Task: estimate the r²SCAN+U result for NiAl2SiO6 (space group R3).
Answer: net spin moment 0.00 μ_B/atom

Task: estimate the r²SCAN+rVV10 result for VW3S6Cl2 (space group P3m1).
Answer: net spin moment 0.00 μ_B/atom

Q: What does GGA-PBE give for Mg4OTe3 (space group P-43m)?
A: The net spin moment is 0.00 μ_B/atom.

Task: estimate the r²SCAN result for Pu2C3-type Gd2C3.
Answer: net spin moment 0.00 μ_B/atom

Q: What does r²SCAN give for V6S5Cl2 (space group Cm)?
A: The net spin moment is 0.00 μ_B/atom.

Q: What does r²SCAN give for MgTiTe2 (space group P-3m1) (remark: the magnetic order is undecided)?
A: The net spin moment is 0.00 μ_B/atom.

Task: estimate the r²SCAN result for Co3Ni3BP2 (space group P-62m).
Answer: net spin moment 0.25 μ_B/atom

Task: estimate the r²SCAN result for MnAu3B (space group Pmmn) (remark: the magnetic order is undecided).
Answer: net spin moment 0.54 μ_B/atom

Q: What does r²SCAN give for Mn3CoC (space group Pm-3m)?
A: The net spin moment is 2.24 μ_B/atom.

Q: What does r²SCAN+rVV10 give for Li4Mn2N2S (space group I4/mmm)?
A: The net spin moment is 0.00 μ_B/atom.

Q: What does r²SCAN+rVV10 give for NaAcPb2 (space group Fm-3m)?
A: The net spin moment is 0.00 μ_B/atom.

Q: What does r²SCAN+rVV10 give for GeO2 (space group P-3m1)?
A: The net spin moment is 0.00 μ_B/atom.